DFT results

TiNi3 on GaN(000-1) / r2SCAN / interface energy: 1.66 J/m²
VH2/4H-SiC(0001) Schottky junction / r2SCAN / interface energy: 0.78 J/m²
TiCu2Al/diamond(110) Schottky junction / r2SCAN / interface energy: 2.92 J/m²
RhIn/c-BN(110) Schottky junction / r2SCAN / interface energy: 3.74 J/m²
Cr3Ge/GaAs(001) Schottky junction / r2SCAN / interface energy: 1.82 J/m²
NiSi2 on Si(001), with segregated Se / r2SCAN / interface energy: 0.83 J/m²
C49-TiSi2/InGaAs2(110) Schottky junction / r2SCAN / interface energy: 0.51 J/m²
α-FeSi2 on InAs(001) / r2SCAN / interface energy: 1.97 J/m²
SnP3 on diamond(001) / r2SCAN / interface energy: 3.35 J/m²
Pd2Si on 4H-SiC(0001) / r2SCAN / interface energy: 1.89 J/m²
ScP/AlN(0001) Schottky junction / r2SCAN / interface energy: 2.05 J/m²
YAu/3C-SiC(001) Schottky junction / r2SCAN / interface energy: 1.67 J/m²
TiAl/In2AsP(110) Schottky junction / r2SCAN / interface energy: 0.20 J/m²
Nb3Sb/AlGaN2(10-10) Schottky junction / r2SCAN / interface energy: 1.64 J/m²
NbRh on O-terminated diamond(001) / r2SCAN / interface energy: -2.35 J/m²
Pt on N-terminated diamond(110) / r2SCAN / interface energy: 7.60 J/m²
WN/GaAs(001) Schottky junction / r2SCAN / interface energy: -0.92 J/m²
HfSi/Si(001) Schottky junction, with Sb segregation / r2SCAN / interface energy: 1.83 J/m²
Ti2Ga/InGaP2(110) Schottky junction / r2SCAN / interface energy: -0.04 J/m²
BePd/6H-SiC(000-1) Schottky junction / r2SCAN / interface energy: 1.61 J/m²
TiSi2/6H-SiC(000-1) Schottky junction / r2SCAN / interface energy: 2.32 J/m²
Ta2Si/Si(001) Schottky junction, with Sn segregation / r2SCAN / interface energy: 1.50 J/m²
ScRh/BP(110) Schottky junction / r2SCAN / interface energy: 1.21 J/m²
Pd2B/AlGaSb2(001) Schottky junction / r2SCAN / interface energy: 0.20 J/m²